DFT results

Task: estimate the GGA-PBEsol result for Ta2NbMoP4 in No. 156 (+1.5% biaxial strain in the (0001) plane).
Answer: atomic volume 15 Å³ per atom

Q: What does r²SCAN give for zircon-type hafnium silicate (+2.25% shear strain between [100] and [001])?
A: The minimum optical phonon frequency ω_min at the Γ point (imaginary modes negative) is 144.2 1/cm.